Calculated properties

surface reaction BF* + H* → HF* + B* on the Mo(110) surface by harmonic transition-state theory on r2SCAN+rVV10//rev-vdW-DF2 (remark: the same calculation in rev-vdW-DF2 missed its lab check on barriers; only an estimate, as no saddle converged) → log10 of the forward rate coefficient in s⁻¹ per surface site at 200 °C, for unit coverages of the reactants -15.3, log10 of the forward rate coefficient in s⁻¹ per surface site at 300 °C, for unit coverages of the reactants -10.3, log10 of the forward rate coefficient in s⁻¹ per surface site at 400 °C, for unit coverages of the reactants -6.7, lg(k_rev/s⁻¹) at 300 °C, site-normalised, unit coverages 7.3
reaction Ru(EtCp)2* → Ru(cyclo[C(CHCH3)CHCHCHCH])(EtCp)* + H* on Ru(0001) precovered with 1.3 (EtCp) per nm², 1.59 nm² cell by harmonic transition-state theory on RPBE//rev-vdW-DF2 (remark: may be too fast, as any rise to the separated fragments isn't counted; the reactant is unbound in this method, so this means little) → decadic logarithm of the forward rate coefficient in s⁻¹ at 200 °C 4.0, decadic logarithm of the forward rate coefficient in s⁻¹ at 300 °C 5.6, decadic logarithm of the forward rate coefficient in s⁻¹ at 400 °C 6.7